DFT results

r2SCAN+rVV10 run on hydroxylated α-cristobalite SiO2(101) (single silanols, 4.9 OH/nm²), loss peak (mostly the O-H stretch of weakly hydrogen-bonded OH bonded to Si; the higher in wavenumber of 2 such) in the infrared difference spectrum (after less before, reacting groups only, field normal to the surface, 20 cm-1 line width) of the step O-H* + SiPh(OMe)3 → O-SiPh(OMe)2* + MeOH, 1.6 nm² cell (remark: such values missed their lab check in r2SCAN+rVV10; the product may have lower forms) finished: harmonic frequency ω = 3772 cm-1
rev-vdW-DF2 run on (0001) face of beta-Si3N4 carrying 6.0 NH2 sites and 6.0 NH sites per nm², band of the antisymmetric N-H stretch of weakly hydrogen-bonded NH2 bonded to Si (one mode per cell) at the reacting site after the step N-H* + Hf(NEtMe)4 → N-Hf(NEtMe)3* + HNEtMe, 1.5 nm² cell (remark: such values missed their lab check in r2SCAN+rVV10; the product may have lower forms) finished: harmonic frequency ω = 3485 cm-1